Simulation summary

Ge1 La2 N2 Ru4 Si3 in Amm2, No. 38 / BEEF-vdW (remark: doubtful: the cell and its end members may not have kept one structure) / energy of mixing from LaRu2Si2N and LaRu2Ge2N in the I4/mmm structure 2.717 meV/atom
LaRu2SiGeN in I4mm / HSE (remark: doubtful: the cell and its end members may not have kept one structure) / energy of mixing from LaRu2Si2N and LaRu2Ge2N in the I4/mmm structure -0.809 meV/atom